Formula; System; Theory; Remark; Result
surface reaction CH2CCHC_ads → CHCCHC_ads + H_ads on single-crystal Co(0001); -; rev-vdW-DF2; not checked against measurements; reaction energy (each species adsorbed separately) -0.46 eV
a-InGaZnO (In:Ga:Zn = 1:2:1); "Zn atom (bonded to 4 O; 3.73 Å from the defect) at an O vacancy (charge +2; the missing O was bonded to 1 In and 2 Ga; nearest metals In at 1.8 Å, Ga at 1.9 Å, Ga at 2.2 Å, Ga at 3.5 Å and Zn at 3.7 Å)"; HSE06 on r2SCAN geometries; "such values missed their lab check; a learned potential made the glass; includes a lasting rearrangement of the glass"; quadrupole coupling C_Q of ⁶⁷Zn 35.0 MHz
H_i in a-In-Zn-O (In:Zn = 1:3); -; DD-PBE0; "a learned potential made the glass; not checked against measurements; leaves out levels buried in the valence band; some of its traps are shallow in r2SCAN, and may ionise in a larger cell"; standard deviation over sites of the filled Kohn-Sham defect level (charge -1, as a hydroxyl beside two trapped electrons) 0.41 eV
the reaction SiBr3Cl* → SiBr2Cl* + Br* on Si/Ti-terminated C54-TiSi2(131) (axes a < b < c); -; r2SCAN+rVV10//rev-vdW-DF2; "the same calculation in rev-vdW-DF2 missed its lab check; it probably has a faster way to split; no saddle, as the path falls straight to the products; a reactant or product has no intact minimum"; energy of the proposed path's top relative to the gas-phase reactant -0.98 eV